Simulation summary

At the r2SCAN level, hafnium zirconate (HfZrO4) [P-4m2] (uniaxial strain ∥ [001]: +1%) shows an average electron effective mass of 0.95 m_0.
According to PBEsol, an atomically thin sheet of tungsten(IV) selenide (WSe2) has an ionization potential (IP) of 5.12 eV.
According to r2SCAN, InGa2Al2As5 [Cm] has a ΔHf of -0.50 eV per atom.
According to HSEsol, InBGaAl2As5 [R3m] (with the lattice vectors of InBGaAl2P5) has a calculated band-gap energy of 0.20 eV.